Crystal	Symmetry	System	Method	E_surf [J/m^2]
BiPd2O4	P-1	(1-10) surface	r²SCAN	0.85